Simulation summary

We ran DFT-PBEsol on TaSi4C5 (P3m1) and found that its density of states within about 0.4 eV of the Fermi level is 0.225 states/eV per atom.
When Ti2CSn MAX phase (ε_biaxial = +1.6%, strain plane (0001) in the ordered-cell basis) is calculated with DFT-r2SCAN, the density of states within about 0.4 eV of the Fermi level is 0.469 states/eV per atom.
When tin germanide (Sn3Ge5) (R3) is calculated with PBE+rVV10L, the density of states within about 0.4 eV of the Fermi level is 0.396 states/eV per atom.
We ran DFT-r2SCAN on nickel at the platinum position in Pt-Cu compound PtCu2 (Immm) (20% Ni substitution) and found that its density of states within about 0.4 eV of the Fermi level is 0.493 states/eV per atom.
We ran DFT-PBEsol on tantalum vanadium telluride (TaVTe8) (P422) and found that its density of states within about 0.4 eV of the Fermi level is 0.372 states/eV per atom, its spin polarisation near the Fermi level is 4.97 % and its largest spin moment on one atom is 0.531 μB.
When niobium carbide (Nb4C3) (R-3m) is calculated with DFT-PBEsol, the density of states within about 0.4 eV of the Fermi level is 0.348 states/eV per atom.
We ran DFT-PBE on titanium germanide (Ti5Ge3) (P63/mcm) and found that its density of states within about 0.4 eV of the Fermi level is 0.728 states/eV per atom.
When Hf2V2GeSi (P4mm) is calculated with revPBE, the density of states within about 0.4 eV of the Fermi level is 0.483 states/eV per atom.
When a neutral selenium antisite on the sulfur site in Hf3SSe4Te (P3m1) (36 atoms per supercell) is calculated with PBE+D3(BJ), the density of states within about 0.4 eV of the Fermi level is 0.147 states/eV per atom.
When alpha-Sn (Fd-3m) is calculated with DFT-PBE, the density of states within about 0.4 eV of the Fermi level is 0.106 states/eV per atom.
We ran DFT-PBE on the neutral nitrogen vacancy in tungsten nitride (WN) (P63mc) (36 atoms per supercell) and found that its density of states within about 0.4 eV of the Fermi level is 0.674 states/eV per atom.
We ran GFN1-xTB (tight binding) on phosphorus at the sulfur position (next to 3 W) in niobium tungsten sulfide (NbWS4) (P-6m2) (1/16 substitution) and found that its density of states within about 0.4 eV of the Fermi level is 0.627 states/eV per atom.
When platinum palladium silicide (PtPdSi) (Amm2) is calculated with DFT (LDA), the density of states within about 0.4 eV of the Fermi level is 0.209 states/eV per atom.
When barium at the lanthanum position in La-Pt compound LaPt5 (P6/mmm) (25% Ba substitution) is calculated with LAK, the density of states within about 0.4 eV of the Fermi level is 0.608 states/eV per atom.
We ran LAK on a neutral H interstitial in Co (Fm-3m) (27-atom cell) and found that its density of states within about 0.4 eV of the Fermi level is 0.584 states/eV per atom, its spin polarisation near the Fermi level is -64.79 %, its net spin moment of the cell is 49.47 μB and its largest spin moment on one atom is 1.913 μB.
When tantalum niobium antimonide (TaNb2Sb) (Ama2) is calculated with DFT-PBE, the density of states within about 0.4 eV of the Fermi level is 0.556 states/eV per atom and the energy of mixing from Nb3Sb and Ta3Sb in the Pm-3n structure is -0.002 meV/atom.